## HfReS$_{2}$Se$_{2}$, 2D form
LDA results
remark: doubtful
work function: 5.93 eV

## ZrMo2S6, sheet
r2SCAN+rVV10 results
work function: 6.08 eV

## TiSeTe, 2D form, lattice parameters set to MoSeTe values
r2SCAN results
remark: doubtful
work function: 5.17 eV

## C, 2D form
HSEsol results
remark: doubtful
work function: 4.33 eV

## ordered TiTe$_{1.5}$S$_{0.5}$, 2D form, +3% in-plane biaxial strain
r2SCAN results
work function: 5.24 eV

## MoTe$_{2}$, 2D form, +1.5% in-plane biaxial strain
BLYP results
work function: 4.55 eV

## Re$_{3}$Se$_{5}$Te, 2D form
vdW-DF-cx results
remark: doubtful
work function: 4.05 eV

## NiPS$_{4}$, 2D form
PBE results
work function: 5.07 eV

## CrSSe, 2D form
PBE results
remark: doubtful
work function: 5.56 eV

## TaSnS$_{4}$, 2D form, lattice parameters set to TaSnSe$_{4}$ values
PBEsol results
work function: 5.60 eV

## GeSb$_{2}$Se$_{4}$, 2D form, in-plane uniaxial ε = +2%, ⊥ shortest lattice translation, other dimensions kept constant
rev-vdW-DF2 results
remark: doubtful
work function: 5.12 eV

## GeSe2, sheet
PBE results
work function: 5.67 eV

## CoVS2Br2, sheet, +0.75% biaxial strain in its plane
HSEsol results
remark: doubtful
work function: 5.32 eV

## ordered Ta$_{2}$Se$_{0.5}$Te$_{0.5}$, 2D form
HSEsol results
remark: doubtful: this k-mesh is coarse for a metal
work function: 3.79 eV

## TiSe$_{2}$, 2D form
PBE results
work function: 5.35 eV

## Sn$_{3}$WS$_{4}$Se$_{4}$, 2D form, lattice parameters set to Mo$_{3}$WS$_{4}$Se$_{4}$ values
PBE results
remark: doubtful
work function: 4.65 eV

## CuFeCl$_{4}$, 2D form, +0.5% in-plane biaxial strain
PBEsol results
work function: 6.12 eV

## ordered Hf$_{0.5}$Zr$_{0.5}$TeSe, 2D form, +0.8% in-plane biaxial strain
PW91 results
work function: 4.89 eV

## TiSSe, 2D form
LDA+SOC results
work function: 5.61 eV

## MoS2, sheet, +0.5% biaxial strain in its plane
PBEsol results
work function: 5.78 eV

## ScInNb$_{2}$S$_{4}$Se$_{4}$, 2D form, +1% in-plane biaxial strain
rVV10 results
work function: 5.61 eV

## GeSc$_{2}$Se$_{2}$Te$_{2}$, 2D form, -1% in-plane biaxial strain
r2SCAN results
remark: doubtful
work function: 5.19 eV

## CdCu$_{3}$O$_{4}$, 2D form
PBEsol results
remark: doubtful
work function: 5.10 eV

## GeSc$_{2}$S$_{2}$Te$_{2}$, 2D form, +2% in-plane biaxial strain
PBEsol results
remark: doubtful
work function: 5.32 eV

## Ta$_{4}$MoS$_{10}$, 2D form, +0.8% in-plane biaxial strain
PBE results
work function: 5.90 eV

## SnCuO$_{2}$, 2D form, -0.8% uniaxial strain along the shortest lattice vector
PBE results
remark: doubtful
work function: 5.07 eV

## Ta$_{3}$VSe$_{8}$, 2D form
LDA results
work function: 5.05 eV

## HfSnSe$_{2}$Te$_{2}$, 2D form
HSEsol results
remark: doubtful: this k-mesh is coarse for a metal
work function: 5.48 eV

## VSe$_{2}$, 2D form
WC results
work function: 5.03 eV

## In$_{2}$Te$_{3}$, 2D form
PBE results
work function: 5.40 eV

## HgGaSSe, sheet, +1% biaxial strain in its plane
r2SCAN results
remark: doubtful
work function: 6.21 eV

## NbWS$_{4}$, 2D form, +1% in-plane biaxial strain
LDA results
work function: 6.11 eV